Computed values

formula, symmetry, system, method, remark, result
gas-phase abstraction Cu(P(CH3)3)(acac) + OH → Cu(P(CH2)(CH3)2)(acac) + H2O, -, acac: acetylacetonate, transition-state theory with Eckart tunneling on r2SCAN-D4//ωB97X-D3(BJ), "not checked against measurements; in ωB97M-V at 300 °C it's limited by collisions, so only an upper bound; overstated, as the saddle lies below the reactants; the pair may be trapped as a complex", log10(k_∞/cm³ molecule⁻¹ s⁻¹) at 100 °C -9.3; log10(k_∞/cm³ molecule⁻¹ s⁻¹) at 200 °C -9.2; log10(k_∞/cm³ molecule⁻¹ s⁻¹) at 300 °C -9.2; log10(k_∞/cm³ molecule⁻¹ s⁻¹) at 400 °C -9.1
aqueous cleavage of the Si-O bond of Si(CH3)2-O in the ring Si(CH3)2O(SiH2O) (a cluster model of a low-k organosilicate) by HF with H3O⁺, -, "3 more waters included explicitly, 1 mol dm⁻³ etchant with its components already associated, proceeds associatively", PBE0-D3(BJ)/SMD//B3LYP-D4, this method missed its lab check, "G(reactant complex) − G(separated reactants) at 25 °C 24.0 kJ mol⁻¹; Gibbs free energy of the first transition state (Si-F bond formation and H transfer) relative to the separated reactants at 25 °C 40.0 kJ mol⁻¹; relative Gibbs energy of intermediate 1 (adduct, 25 °C, separated reactants = 0) 42.0 kJ mol⁻¹; G(INT2, adduct) − G(separated reactants) at 25 °C 30.2 kJ mol⁻¹; G(TS3, Si-O breaking) − ΣG(isolated reactants) at 25 °C 39.9 kJ mol⁻¹; relative Gibbs energy of the post-reaction complex (25 °C, separated reactants as zero) -95.2 kJ mol⁻¹"
zinc-blende GaAs, No. 216, "defect pair of As-site Si and Ga-site Sn, charge 0, C3v symmetry, local vibrational mode: the 2nd highest of 2, mainly a stretch of Sn-Si", r2SCAN, -, mode frequency (harmonic) 367 cm^-1; vibrational wavenumber in the harmonic approximation using a cell with 64 sites and a single k point 372 cm^-1; harmonic wavenumber for ²⁸Si → ³⁰Si isotopic substitution at the Si atom of the defect 357 cm^-1
α-cristobalite SiO2(101) with 4.9 single silanols per nm², -, "band of the O-H stretch of OH bonded to Hf (the highest in wavenumber of 3 such; one mode per cell) at the reacting site after the step O-HfCl(OH)2* + H2O → O-Hf(OH)3* + HCl (earlier: HfCl4 binds at O-H and loses Cl as HCl, then H2O replaces the grafted group's Cl with OH, releasing HCl (twice)), 1.6 nm² cell", PBEsol, "not checked against measurements; the product may have lower forms; rough, from few k-points", "infrared intensity per cell, sum of the two in-plane polarizations 80 km/mol"
otherwise clean (110)-oriented InP surface, -, "reaction SiH3* → SiH2* + H* (decomposition of an adsorbed fragment; the group's H moves to a surface P atom that is three or more bonds from its site, and its Si atom bonds to a surface In atom that is two bonds from its site) at two bonded surface atoms (In-SiH3 and P-H), 1.47 nm² simulation cell", transition-state theory on HSE06-D3(BJ)//r2SCAN+rVV10, r2SCAN+rVV10 missed its lab check on barriers, log10 of the rate constant in s⁻¹ at 400 °C 1.6; log10 of the rate constant in s⁻¹ at 550 °C 3.6; log10 of the rate constant in s⁻¹ at 700 °C 4.9
amorphous InGaZnO4 of low density (5.53 g/cm³), -, "O atom (bonded to 1 Ga and 3 Zn; to 1 Ga and 2 Zn without the defect; 3.42 Å from the defect) at an O vacancy holding one H (charge -1; as H on metal; the missing O was bonded to 1 Ga and 2 Zn; nearest metals Zn at 1.2 Å, Zn at 1.8 Å, Ga at 1.9 Å, Zn at 3.3 Å and Ga at 3.8 Å)", HSE06 on r2SCAN geometries, "such values missed their lab check; a learned potential made the glass; it may ionize in a larger cell; metals trap two of the electrons, and in HSE06 such forms are almost never as stable as charge +1", ¹⁷O quadrupolar coupling constant C_Q -2.32 MHz
N vacancy with added S near the interface of SiO2 on the polar faces of GaN, -, "1.3 Å deep in GaN, interface 1, Ga-face (0001) GaN/SiO2", r2SCAN, one site in one model; the defect moves or rebonds away from this site; includes a wider rearrangement of the stack; a lower state of another sort isn't counted; its rebonding leaves an atom further out short of a bond; not checked against measurements, "passivation reaction energy (negative if exothermic) exchanging atoms with orthorhombic S8 (Fermi level at mid-gap of GaN) -2.12 eV; passivation reaction energy (negative if exothermic) from H2S, releasing H2 (Fermi level at mid-gap of GaN) -1.84 eV"
amorphous phase of In-Ga-Zn-O with 2:3:1 cation stoichiometry, -, "In atom (bonded to 5 O; to 6 O without the defect; 3.63 Å from the defect) at interstitial H (charge -1; as H on metal; nearest metals In at 1.8 Å, In at 2.1 Å, Ga at 2.7 Å, Ga at 2.8 Å and In at 3.2 Å)", LAK on r2SCAN geometries, "such values missed their lab check, which had only other elements; a learned potential made the glass; the structure isn't a minimum in HSE06; usually not the lowest form at this charge; includes a lasting rearrangement of the glass", indium-115 quadrupolar coupling C_Q 200 MHz
gaseous SbCl2(OiPr), -, name: dichloro(isopropoxo)antimony, binary-encounter-Bethe (BEB) theory on G0W0 levels//ωB97X-D3(BJ), this method missed its lab check, peak electron-impact total ionization cross section (TICS) 21.4 Å²
GeH2(OCH3)2 + CH3OH → GeH(OCH3)3 + H2 (gas-phase protonolysis), -, -, r2SCAN-D4//ωB97X-D3(BJ), the same calculation in ωB97M-V missed its lab check on activation energies, "ΔH‡ (298 K, singlet path, vs. separated reactants) 117.5 kJ mol⁻¹"
gaseous InCl2(AsH3), -, name: (arsine)dichloroindium, binary-encounter-Bethe (BEB) theory on G0W0 levels//ωB97X-D3(BJ), this method missed its lab check, peak electron-impact total ionization cross section (TICS) 16.9 Å²
"SiH2(OH)-H + CH3CO3H reaction (Si–H oxidation, aqueous)", -, "stepwise oxidative pathway, 1 M etchant, 3 added explicit waters", ωB97M-V/SMD//B3LYP-D4, this method missed its lab check; the change with temperature is unreliable, "activation free energy at 80 °C (largest rise from the reactants or any earlier minimum) 107.1 kJ mol⁻¹; log10 k (Eyring, per bond, k in s⁻¹, 80 °C, 1 M etchant) -3.0"
H adsorbate on a stepped Rh(211) slab, -, "11 H adatoms per cell (15.5 nm⁻²), the most weakly bound one in its preferred site while the rest remain adsorbed", rev-vdW-DF2, -, frozen-host frequency of the lowest-lying of the three vibrational modes of the hydrogen atom 737 cm^-1; wavenumber ν̃ of the second highest of three localised hydrogen vibrations in a static lattice 808 cm^-1; highest of three vibrational eigenfrequencies with only the H atom free to move 1147 cm^-1
aqueous cleavage of the Si-O bond of Si(C(CH3)3)(CH3)2-OSiH3 (a cluster model of a silylated oxide or low-k film) by water (helped by H3PO4), -, "explicit solvation by 3 extra waters, 1 molar etchant, direct channel, not via an adduct", PBE0-D3(BJ)/SMD//B3LYP-D4, this method missed its lab check, "G(reactant complex) − G(separated reactants) at 25 °C 19.3 kJ mol⁻¹; ΔG‡ relative to separated reactants (Si-O forming, Si-O breaking, 2 H transfers, 25 °C) 126.7 kJ mol⁻¹; relative Gibbs energy of the post-reaction complex (25 °C, separated reactants as zero) 28.1 kJ mol⁻¹"
"Si(100)-(2×1), with one OH and one H on each dimer, and every OH on the same side of the row", -, "band of the Si-O stretch of OH bonded to Si (one mode per cell) at the reacting site after the step O-H* + O-MoO2Cl* → (O)2MoO2* + HCl (earlier: MoO2Cl2 binds at O-H and loses Cl as HCl), 1.2 nm² cell", r2SCAN+rVV10, not checked against measurements; the product may have lower forms, surface-normal component of the infrared intensity per cell 34 km/mol
amorphous phase of In-Ga-Zn-O with 3:1:1 cation stoichiometry, -, "In atom (bonded to 5 O at 2.01 to 2.21 Å), non-defective cell, melt-quench realization 6", LAK on r2SCAN geometries, "such values missed their lab check, which had only other elements; a learned potential made the glass; the sign means little, as η is near 1", indium-115 quadrupolar coupling C_Q 239 MHz
ordered Hf0.5Zr0.5O2, No. 2, "O-site Se, ordered alloy, host site 2i (neighbors: 1 × Hf, 2 × Zr, 1 × O, ⟨d⟩ = 2.20 Å)", r2SCAN with HSE06 band edges, an unsure finite-size correction; the host's gap may be too narrow, (+6/+4) thermodynamic transition level above the valence band edge 0.80 eV; (+6/+4) thermodynamic transition level below the conduction band edge 4.58 eV; (+4/+2) thermodynamic transition level above the valence band edge 1.50 eV; (+4/+2) thermodynamic transition level below the conduction band edge 3.88 eV
monoclinic ZrO2, P21/c, "Cl on O's site next to Ge on Zr's site, charge 0, spin 1/2, on the O site with 3 Zr at a mean 2.09 Å, about C1 symmetry", PBEsol on HSE06 geometries, this charge is never the stable one, net spin magnetization summed over all Cl sites 0.09 electrons; net spin magnetization summed over all Ge sites 0.38 electrons; net spin magnetization summed over all O sites 0.41 electrons; net spin magnetization summed over all Zr sites 0.11 electrons
Hf2Si2O5N2 (amorphous), -, "reaction Hf-O + HBr → Hf-Br + H-O of one molecule with one Hf-O bond, one site chosen for a low TS, d(Hf–O) = 2.01 Å, neighbors: 5 O + 1 N (attacked Hf), 1 Si + 2 Hf (leaving O), angles to the bond at O = 94°, 162°", PBE0-D3(BJ) on r2SCAN+rVV10 geometries, a learned potential made the glass; the molecule falls apart with no barrier, computed E_g(Γ) of the product cell 5.13 eV
cyclo-CH(O)CH2CH2CHCHCH2CH2CH adsorbed on Ir(100), -, -, optB88-vdW//rev-vdW-DF2, "the same calculation in rev-vdW-DF2 missed its lab check; some starts fell apart, so it may be short-lived", "formation energy (gas-phase references: H2O, CH4, H2) 6.26 eV"
S substituting for one N atom in the first atomic plane of the N-terminated (10-11) surface of TaN in the ε phase, -, -, r2SCAN+rVV10 on rescaled rev-vdW-DF2 geometries, the same calculation in rev-vdW-DF2 missed its lab check on pure metals, "substitution energy (S taken from gaseous H2S minus H2, N returned to gaseous NH3 minus 3/2 H2) -1.10 eV; seg. energy (ref. like site at depth 4.8 Å, negative favors this site) -4.00 eV"
monoclinic HfO2, -, "defect pair of Hf-site Nb and Hf-site Si, charge 0, C1 symmetry, local vibrational mode: the highest of 2, mainly a stretch of O-Si", r2SCAN, "its lab check passed, but had no case like this", mode frequency (harmonic) 945 cm^-1; harmonic wavenumber for ²⁸Si → ³⁰Si isotopic substitution at the Si atom of the defect 939 cm^-1; harmonic wavenumber after ¹⁶O → ¹⁸O isotopic substitution of one oxygen atom 1.64 Å from the defect's silicon 906 cm^-1
Si in place of C close to the boundary between the SiO2 film and the 4H-SiC(1-100) substrate, -, "2.1 Å into the 4H-SiC from interface 2, at a site bonded to 4 Si, Fermi level at the VBM of 4H-SiC, against Si and graphite", HISS, one site in one model; not checked against measurements, "formation energy, charge state +1 4.00 eV; formation energy, charge state 0 4.54 eV"
NH2/NH-terminated β-Si3N4(0001) with 6.0 NH2 nm⁻² and 6.0 NH nm⁻², -, "Ti atom (in Cl3H5HfN3Ti; bonded to 2 N and 3 Cl, and to N of the surface) of the adsorbed product of the step Hf-N-H* + TiCl4 → Hf-N-TiCl3* + HCl (earlier: HfCl4 binds at N-H and loses Cl as HCl, then NH3 replaces the grafted group's Cl with NH2, releasing HCl (three times)), coverage = 0.67/nm2", r2SCAN ΔSCF on r2SCAN+rVV10 geometries, "its lab check passed, but had no case like this; its calibration, in a metal, may not carry over; the product may have lower forms; less sure, as electrons probably drifted into a level that the hole pulls down; less sure for a transition metal in a compound", "Ti 2p3/2 binding energy (referenced to the vacuum level of the adsorbate-free surface, calibrated to one measured line) 460.61 eV"
3C polytype of SiC (F-43m) with manganese substituting for 3.12% of the carbon at a dopant density of 1.5×10²¹ cm⁻³, -, "periodic neutral doping, host r2SCAN lattice, single mirror plane at the site, without spin-orbit coupling", r2SCAN, "not checked against measurements; another form is close in energy, and other methods may prefer it; the valence band edge is ill-defined", shift on doping of the fourth-lowest level into which the valence band edge splits (minority spin) 0.412 eV; spectral weight of the fourth-lowest level into which the valence band edge splits (minority spin) 15 %
wurtzite AlN, P63mc, "Y on Al's site next to interstitial N, charge +1, spin 1, about C1 symmetry, nucleus: Al with 5 N at 1.85 to 2.30 Å, 2.3 Å from the atom with the most spin", DD-PBE0 on HSE06 geometries, -, aluminum-27 nuclear quadrupole coupling eQV_zz/h 17.4 MHz; Voronoi atomic spin population ρ 0.020 electrons
Re on Ti's site in amorphous TiSi, -, mean over sites, r2SCAN, not checked against measurements; a learned potential made the glass; some hops differ from the host atom's; sites were chosen for an easy hop of the host's atom, "solute–vacancy binding energy for an adjacent Ti vacancy (positive = attraction) -0.24 eV; difference in vacancy-mediated diffusion activation energy from Ti self-diffusion, taken as barrier difference less vacancy binding energy 0.56 eV"
rutile GeO2, No. 136, "Ge-site Mn, charge -1, spin 2, about D2h symmetry, nucleus: Ge with 6 O at 1.87 to 1.93 Å, 3.41 Å from the atom with the most spin, mean of 4 alike", HSE06, -, ⁷³Ge quadrupolar coupling constant 13.6 MHz; nuclear quadrupole coupling asymmetry η 0.11; Voronoi atomic spin population ρ 0.002 electrons; s-projected spin magnetization within the atom's PAW sphere 0.001 electrons; atomic p spin population ρ_p (PAW sphere) 0.001 electrons
"SiH2I2 + SiCl3 → SiH2I + SiCl3I (abstraction, gas phase)", -, -, ωB97M-V//ωB97X-D3(BJ), -, ΔH_rxn at 298 K -2.6 kJ mol⁻¹; ΔG of reaction at 100 °C and 1 bar -2.6 kJ mol⁻¹; ΔG of reaction at 200 °C and 1 bar -2.7 kJ mol⁻¹; ΔG of reaction at 300 °C and 1 bar -2.8 kJ mol⁻¹; ΔG of reaction at 400 °C and 1 bar -3.0 kJ mol⁻¹
luzonite Ga0.75Al0.25As, -, "Al-site Au, ordered alloy", DD-RSH-CAM, "not converged with the cell's size; spin-orbit coupling matters here, and is left out; less sure for a partly filled d or f shell; a lower state may be missing", (0/−1) thermodynamic transition level above the valence band edge 0.48 eV; (0/−1) thermodynamic transition level below the conduction band edge 1.41 eV
the reaction IrCl(CO)3* → Ir(CO)3* + Cl* on Al/Ir-terminated IrAl(110) precovered with 3.9 C2H5 per nm², -, 1.02 nm² cell, harmonic transition-state theory on r2SCAN+rVV10//rev-vdW-DF2, "the same calculation in rev-vdW-DF2 missed its lab check on clean surfaces' barriers; the saddle has no imaginary mode on a rigid slab; any barrier to entering the layer is left out; may be too fast, as any rise to the separated fragments isn't counted", "log10 γ (reaction probability per gas-phase collision with the surface, no blocking by the layer, 300 °C) 0.0"
H interstitial in the interfacial region of HfO2 on Ga-terminated (001) GaAs, -, "0.1 Å into the GaAs from interface 2, the lower cation-terminated (001) face of GaAs against HfO2, bonded to 1 O at charge +1, bonded to 1 Ga + 1 Hf at charge -1", r2SCAN, "one site in one model; one charge is only metastable; the H stays a proton, with its electrons on the stack's own atoms; the same calculation in HSE06 missed its lab check", thermodynamic charge-state transition energy (+1/0) from the valence band top of GaAs 0.88 eV